| formula | space group | system | theory | result |
|---|---|---|---|---|
| tetragonal Bi1 Zn1 Zr1 | I4/mmm, #139 | - | HSE06 | lowest optical phonon at the zone centre (negative if imaginary) 61.14 cm⁻¹ |
| tetragonal Ga2 Te5 | I4/m, #87 | +2.25% strain along the [100] axis, no transverse cell relaxation | LDA | lowest optical phonon at the zone centre (negative if imaginary) 61.52 cm⁻¹ |
| GaAl3N2As2 | P3m1 | - | PBEsol | lowest optical phonon at the zone centre (negative if imaginary) 50.45 cm⁻¹ |
| Cd3HgSTe3 | P3m1 | - | PBEsol | lowest optical phonon at the zone centre (negative if imaginary) 19.86 cm⁻¹; mean lattice thermal conductivity at 300 K 1.562 W/(m K); lattice thermal conductivity across the c axis at 300 K 1.721 W/(m K); lattice thermal conductivity along the c axis at 300 K 1.244 W/(m K); mean lattice thermal conductivity at 300 K with a single isotope of each element 1.573 W/(m K) |
| SnSi3 | Pmmn | on the lattice of GeSi3 | PET-OMAD-S (machine-learned potential) | lowest optical phonon at the zone centre (negative if imaginary) 34.22 cm⁻¹ |
| monoclinic Cl2 O2 Sr2 Zn1 | C2/m, #12 | - | PBEsol | lowest optical phonon at the zone centre (negative if imaginary) 79.65 cm⁻¹; mean electronic relative permittivity 3.522; long-wavelength refractive index (mean over directions) 1.877 |
| Sc4NO3 | Pm-3m | - | SevenNet-0 (machine-learned potential) | lowest optical phonon at the zone centre (negative if imaginary) 152.0 cm⁻¹ |
| tetragonal Cd1 Cu2 Ge1 Te4 | I-42m, #121 | lattice fixed to that of Cu2ZnGeTe4 | PBEsol | lowest optical phonon at the zone centre (negative if imaginary) 33.98 cm⁻¹ |
| trigonal S4 Se2 Sn2 Zr1 | P3m1, #156 | - | r²SCAN+D3(BJ) | lowest optical phonon at the zone centre (negative if imaginary) 21.17 cm⁻¹ |
| MoPd4 | R-3m | +1.5% biaxial strain in the (0001) plane | MEAM (force field) | lowest optical phonon at the zone centre (negative if imaginary) 62.17 cm⁻¹ |
| ZrSnO4 | Cmmm | - | r²SCAN | lowest optical phonon at the zone centre (negative if imaginary) 124.1 cm⁻¹; mean lattice thermal conductivity at 300 K 29.72 W/(m K); mean lattice thermal conductivity at 300 K with a single isotope of each element 30.56 W/(m K) |
| rhombohedral C3 Si4 Sn3 | R3m, #160 | - | PBEsol | lowest optical phonon at the zone centre (negative if imaginary) 30.81 cm⁻¹ |